Compound; Space group; Theory; Bulk modulus B [GPa]
CaNiCoF6; P4_2nm; r²SCAN+U; 101
LaCuGe2; Cmcm; r²SCAN; 88
Zr6As2N; C2/m; r²SCAN; 141
Mn3Fe; Pmmm; r²SCAN; 85
Mg3Pt2Ga4; C2/m; r²SCAN; 100
La2NiRh3Ga4; P-4m2; r²SCAN; 116
Mg14NiBi; P-6m2; r²SCAN; 44
Ti2Co2PdAl5; P4/mbm; r²SCAN; 149
Ta6PtGa; Pm-3; r²SCAN; 218
As2S5; Fdd2; r²SCAN+rVV10; 11
La5YIn6; Immm; r²SCAN; 53
CaLaMnNbO6; Pc; r²SCAN+U; 92
ScCu3Zn2; P63/mmc; r²SCAN; 114
Pd4Pt4Sb; I4/mmm; r²SCAN; 213
La5Al2Bi; I4/mcm; r²SCAN; 44
ScTiTa2C4; P2/m; r²SCAN; 270
AgTi2S4; Fd-3m; r²SCAN; 87
Zr2NbAg; P4/mmm; r²SCAN; 113
Cs3Ru2Cl9; P6_3/mmc; r²SCAN+rVV10; 17
AgTi4Se8; R-3m; r²SCAN; 38
TiW; Pmma; r²SCAN; 183
Pt7Ag; Fm-3m; r²SCAN; 249
La2MgN2; I4/mmm; r²SCAN; 92
Ba2SiS4; P21/m; r²SCAN+rVV10; 35